Computed values

Calculations on the etch step CHF3(g) → CF2 (near the surface, with no covalent bond to it) + F (on 2 Ga) + H (on 1 O) (CHF3 breaking its C-F bond) on bare β-Ga2O3(010) slab (supercell cross-section 1.37 nm²) with HSE06-D3(BJ)//r²SCAN+rVV10 (remark: not checked against measurements; other bonds change too; the surface is metastable, as it has a lower form) yield an E(TS) − E(adsorbed reactants) of 0.91 eV, a ΔETS vs. isolated reactants of 0.36 eV and a back-reaction barrier of 0.38 eV.
Calculations on the reaction O-Co(C5H5)* + iPrOH → O-Co(OiPr)* + CpH (co-reactant's ligand exchange; following O-H* + CoCp2 → O-Co(C5H5)* + CpH; the grafted Co is bonded to one O and one OH of the surface) on SiO2(101) surface (α-cristobalite) bearing 4.9 OH/nm² as single silanols (periodic surface cell, 1.63 nm²) with ωB97M-V//r²SCAN+rVV10 (remark: r2SCAN+rVV10 missed its lab check on barriers; a second program differs on some of this step's energies; the reference surface isn't in its lowest form; the reference surface relaxed to a lower form) yield a surface reaction barrier from the adsorbed reactant, E_act of 1.24 eV, an energy of the transition state above the separated reactants of 0.26 eV, a reverse barrier from an intermediate of 0.76 eV and a ΔE‡_overall, largest rise from any state to a subsequent one, desorption step included of 1.49 eV.
Calculations on the etch step (*Ge)2(*GeH)Ge(OH) + HF(g) → (*Ge)(*GeH)GeF(OH) + *GeH (HF breaking the Ge-Ge back bond) on (2×1)-reconstructed Ge(100) surface with each dimer atom capped by a single H (supercell cross-section 1.28 nm²) with HSE06-D3(BJ)//r²SCAN+rVV10 (remark: r2SCAN+rVV10 missed its lab check on barriers) yield an E(TS) − E(adsorbed reactants) of 1.98 eV, a ΔETS vs. isolated reactants of 1.38 eV and a back-reaction barrier of 1.15 eV.
With HSE06-D3(BJ)//r²SCAN+rVV10, we obtain for the reaction O-H* + Hf(NMe2)4 → O-Hf(NMe2)3* + HNMe2 (first ligand exchange) on hydroxylated wz-ZnO(10-10) surface bearing 3.0 terminal and 3.0 bridging OH plus 3.0 H2O per nm² (periodic surface cell, 1.34 nm²) (remark: r2SCAN+rVV10 missed its lab check on barriers; a barrierless path may exist) a surface reaction barrier from the adsorbed reactant, E_act of 0.01 eV, an energy of the transition state above the separated reactants of -1.49 eV and a reverse reaction barrier relative to the adsorbed product state of 0.15 eV.
Calculations on the etch step (*N)2(*NH)SiF + HF(g) + HF(g) → (*N)(*NH)SiF2 + *NH + HF(g) (HF breaking the Si-N back bond (to *N), with a second HF as the proton's relay) on amorphous Si3N4 surface with 4.3 F/nm² and 4.3 NH/nm² (Si center, neighbors before reaction F (1.59 Å), N (1.69 Å), N (1.80 Å) and N (1.84 Å), scission of the 1.80 Å bond, 1.16 nm² cell) with r²SCAN+rVV10 (remark: this method missed its lab check on barriers; its edge-sharing tetrahedra may be unusually reactive; one patch of a glass that a learned potential made; one site of one small amorphous model; the surface is metastable, as it has a lower form) yield an E(TS) − E(adsorbed reactants) of 1.26 eV, a ΔETS vs. isolated reactants of 0.07 eV and an activation energy of the reverse reaction starting from the adsorbed products of 1.02 eV.
Calculations on the ligand transfer F* + AlCl3 → Cl* + AlFCl2, which hands Cl to a top Al atom (originally bonded to 2 O and 2 F) on amorphous Al2O3 with 7.2 F/nm² (1.11 nm^2 surface supercell) with r²SCAN+rVV10 (remark: this method missed its lab check on barriers; one patch of a glass that a learned potential made; the barrier may be largely the molecule's release from another site; the surface is metastable, as it has a lower form) yield a forward activation barrier starting from the adsorbed reactant of 0.87 eV, a ΔETS (relative to the separated reactants) of -1.14 eV, an activation energy of the reverse reaction, measured from the adsorbed products of 0.69 eV and a max_(i<j) (Ej − Ei) along the reaction path, including desorption of 2.01 eV.
With RPBE//r²SCAN+rVV10, we obtain for the reaction I* + H* → HI(g) (recombinative desorption) at the two atoms of one dimer (Si-I and Ge-H) on otherwise H-saturated Si(001)(2×1) (periodic surface cell, 2.36 nm²) (remark: r2SCAN+rVV10 missed its lab check on barriers; a lower path may exist; no saddle was found) an Ea of 2.08 eV.
With ωB97M-V//r²SCAN+rVV10, we obtain for the etch step PF3(g) → F (on 1 Ti) + PF2 (on 1 O and 1 Ti) (PF3 breaking its P-F bond) on TiO2 termination of the clean tetragonal SrTiO3(001) surface (1.21 nm^2 surface supercell) (remark: not checked against measurements) a forward activation barrier starting from the adsorbed reactant of 0.03 eV, a ΔETS (relative to the separated reactants) of -0.62 eV, a transition-state energy relative to the final state, ETS − EFS of 1.63 eV and a largest cumulative energy rise between any state and a later one on the reaction pathway of 0.03 eV.
Calculations on the etch step (*Si)(*SiH)SiF2 + HF(g) + NH3(g) → (*SiH)SiF3 + *SiH + NH3(g) (HF breaking the Si-Si back bond, with NH3 as the proton's relay; once the site has reacted with 1 HF) on Si(110) surface with each topmost Si atom bonded to one H atom (supercell cross-section 1.25 nm²) with HSE06-D3(BJ)//r²SCAN+rVV10 (remark: r2SCAN+rVV10 missed its lab check on barriers) yield a barrier height referenced to an intermediate of 0.20 eV.
With rev-vdW-DF2//r²SCAN+rVV10, we obtain for the reaction TiCl4 → TiCl3* + Cl* (dissociative adsorption) on bare Re(0001) (1.05 nm² cell) (remark: r2SCAN+rVV10 missed its lab check on barriers; a higher saddle may lie on the way; other bonds change too; the saddle covers only a later part of the step) a surface reaction barrier from the adsorbed reactant, E_act of 0.37 eV and an energy of the transition state above the separated reactants of -2.30 eV.
With ωB97M-V//r²SCAN+rVV10, we obtain for the ligand transfer F* + Ga(CH3)3 → CH3* + GaF(CH3)2, which hands CH3 to a top Al atom (originally bonded to 4 F and 2 O) on non-crystalline AlOF (1.39 nm^2 surface supercell) (remark: r2SCAN+rVV10 missed its lab check on barriers; a higher saddle may lie on the way; a lower path may exist; one site of one small amorphous model; the barrier may be largely the molecule's release from another site; the starting site has a lower form) a forward activation barrier starting from the adsorbed reactant of 0.89 eV, a ΔETS (relative to the separated reactants) of -0.03 eV and an activation energy of the reverse reaction, measured from the adsorbed products of 0.18 eV.
Calculations on the reaction PH3(g) → PH2* + H* (dissociative adsorption; PH2 goes to the Ga atom and H to the As atom) at two bonded surface atoms (bare Ga and bare As) on bare A face of GaAs(111) reconstructed with 2×2 periodicity (periodic surface cell, 1.66 nm²) with HSE06-D3(BJ)//r²SCAN+rVV10 (remark: r2SCAN+rVV10 missed its lab check on barriers) yield a surface reaction barrier from the adsorbed reactant, E_act of 1.26 eV, an energy of the transition state above the separated reactants of 0.63 eV and a reverse barrier height Eb,rev of 1.04 eV.
With rev-vdW-DF2//r²SCAN+rVV10, we obtain for the reaction GaCl(g) + NH2* → NH(GaHCl)* (insertion in a surface bond) at a surface Al atom on otherwise H-covered AlN(0001) (H on three top atoms in four, a neighbouring Al bears H, 1.00 nm² cell) (remark: not checked against measurements; a lower path may exist; the surface rearranged as it relaxed) a surface reaction barrier from the adsorbed reactant, E_act of 2.48 eV and an energy of the transition state above the separated reactants of 0.42 eV.
With r²SCAN on r²SCAN+rVV10 geometries, we obtain for the reaction Si-O + NH3 → Si-NH2 + H-O of one molecule with one Si-O bond in amorphous HfSiO4 (mean over 3 typical bonds) (remark: barely checked against measurements; a learned potential made the glass; probably about 0.2 eV too low, to judge by coupled cluster on molecules; the search is unsure in glasses with a metal; at some sites the attacked bond doesn't fully break; the search may have missed a lower form; includes the molecule's move from another atom, where it may react more easily; at some sites a higher saddle may lie on the way) a ΔE‡ relative to the molecule's lowest minimum beside the bond of 2.42 eV.